DFT results

* SrMgOTe (#186): r2SCAN meta-GGA E_form -2.1 eV atom⁻¹
* Cd₂MgSe₂Te (#156): r2SCAN meta-GGA E_form -0.9 eV atom⁻¹